DFT results

r²SCAN gives the K_Ba defect in barium silicide BaSi2 (P6/mmm, no. 191) (1 in 12) a lattice constant a of 4.110 Å, a lattice constant c of 5.142 Å, a mean distance from the doped site to its 12 nearest neighbours of 3.518 Å and a change in volume per atom of -0.439 %. r²SCAN gives the Hg_Ag defect in tetragonal AgGaS2 (1 in 8) a lattice constant a of 5.806 Å, a lattice constant c of 10.39 Å, a mean distance from the doped site to its 4 nearest neighbours of 2.696 Å and a change in volume per atom of 1.784 %. r²SCAN predicts that the Y_Sr defect in strontium scandium oxide SrSc2O4 (Cmcm, no. 63) (1 in 6) has a lattice constant a of 3.172 Å, a lattice constant b of 10.39 Å, a lattice constant c of 10.54 Å, a mean distance from the doped site to its 6 nearest neighbours of 2.370 Å and a change in volume per atom of -1.329 %. r²SCAN gives YAuO (P4/nmm) a lattice constant a of 3.852 Å, a lattice constant c of 7.204 Å, a density of 9.377 g/cm³, a mean distance to the nearest neighbour of 2.472 Å and a shortest distance between two atoms of 2.223 Å. PBEsol predicts that the Hf-Nb-Mn compound Hf3NbMn8 (R3m, no. 160) has a lattice constant a of 4.845 Å and a lattice constant c of 23.71 Å. r²SCAN gives the In_Sn defect in nickel tin fluoride NiSnF6 (R-3, no. 148) (1 in 4) a lattice constant a of 5.075 Å, a lattice constant c of 13.81 Å, a mean distance from the doped site to its 6 nearest neighbours of 2.077 Å and a change in volume per atom of -0.230 %. HSE06 predicts that the C_S defect (site 1 of 3) in GeS2 (Fdd2, no. 43) (1 in 24) has a lattice constant a of 10.87 Å, a lattice constant b of 22.81 Å, a lattice constant c of 8.425 Å, a mean distance from the doped site to its 2 nearest neighbours of 1.913 Å and a change in volume per atom of 0.512 %. r²SCAN predicts that the Sn_Sb defect (site 3 of 3) in ordered AlP0.25As0.375Sb0.375 (Cm, no. 8) (1 in 6) has a lattice constant a of 27.10 Å, a lattice constant b of 4.057 Å, a lattice constant c of 7.170 Å, a mean distance from the doped site to its 4 nearest neighbours of 2.623 Å and a change in volume per atom of -0.018 %. HSE06 predicts that RbSbO2 (C2/c, no. 15) has a lattice constant a of 8.040 Å, a lattice constant b of 9.377 Å, a lattice constant c of 5.579 Å, a density of 4.548 g/cm³, a mean distance to the nearest neighbour of 2.176 Å and a β of the conventional cell of 123.8 °. r²SCAN gives the strontium palladium germanide SrPdGe3 (Fmm2, no. 42) a lattice constant a of 6.337 Å, a lattice constant b of 6.335 Å, a lattice constant c of 10.29 Å, a density of 6.625 g/cm³, a mean distance to the nearest neighbour of 2.671 Å and a mean distance from Ge to its 4 nearest neighbours of 2.621 Å. When VB2 (P6/mmm) is measured, a = 3, c = 3.1 Å (hexagonal). r²SCAN predicts that AlB2-type VB2 has a lattice constant a of 2.985 Å and a lattice constant c of 3.014 Å. PBEsol gives the Ti-Pt-Zn compound Ti5PtZn2 (I4/mmm, no. 139) a lattice constant a of 3.812 Å, a lattice constant c of 16.76 Å, a density of 7.709 g/cm³, a mean distance to the nearest neighbour of 2.695 Å and a shortest distance between two atoms of 2.695 Å.